Calculations on MoZn3Ga3 (space group R-3m) with HSE06 hybrid DFT yield a density of states within about 0.2 eV of the Fermi level of 0.332 states/eV per atom.

Calculations on tetragonal TaW5Mo2 (space group I4/mmm) with HSE06 hybrid DFT yield a density of states within about 0.2 eV of the Fermi level of 0.337 states/eV per atom.

Calculations on HfNbN2 (space group P-3m1) (on the lattice of HfZrN2) with LAK yield a density of states within about 0.2 eV of the Fermi level of 0.139 states/eV per atom.

With HSE06 hybrid DFT, we obtain for tetragonal Y3Mg2In (space group P4/mmm) (with the lattice vectors of Y3Ag2In) a density of states within about 0.2 eV of the Fermi level of 0.664 states/eV per atom.

With HSE06 hybrid DFT, we obtain for trigonal InCdVBr6 (space group P312) a density of states within about 0.2 eV of the Fermi level of 0.092 states/eV per atom, a spin polarisation near the Fermi level of -70.01 % and a largest spin moment on one atom of 2.639 μB.

With HISS, we obtain for monoclinic ScAsS2 (space group C2/c) a density of states within about 0.2 eV of the Fermi level of 0.225 states/eV per atom.

With r2SCAN meta-GGA, we obtain for tetragonal TiIr2In (space group P4/mmm) (with the lattice vectors of ScIr2In) a density of states within about 0.2 eV of the Fermi level of 0.596 states/eV per atom, a mean Fermi velocity of 3.566 10⁵ m/s, a Drude plasma energy (mean over directions) of 3.977 eV, a Drude plasma energy (in the basal plane) of 1.548 eV, a Drude plasma energy (along c) of 6.531 eV and a resistivity times mean free path, ρλ (mean over directions) of 16.19 10⁻¹⁶ Ω m².

With r2SCAN meta-GGA, we obtain for BiInSb2S6 (space group Imm2) a density of states within about 0.2 eV of the Fermi level of 0.352 states/eV per atom.

With HSE06 hybrid DFT, we obtain for hexagonal scandium monotelluride (space group P63/mmc) (biaxially strained by +1.6% in the (0001) plane, cell otherwise fixed) a density of states within about 0.2 eV of the Fermi level of 0.447 states/eV per atom, an energy relative to the unstrained cell of 5.739 meV/atom and a mean in-plane stress, positive in tension of 2.216 GPa.

With optB86b-vdW, we obtain for rhombohedral Ta4Mo (space group R-3m) a density of states within about 0.2 eV of the Fermi level of 1.063 states/eV per atom.

Calculations on trigonal Al3Rh2 (space group P-3m1) with HSE06 hybrid DFT yield a density of states within about 0.2 eV of the Fermi level of 0.486 states/eV per atom.

Calculations on LaHg3Al (space group I4mm) (-0.5% biaxial strain in the (001) plane) with HSE06 hybrid DFT yield a density of states within about 0.2 eV of the Fermi level of 0.342 states/eV per atom.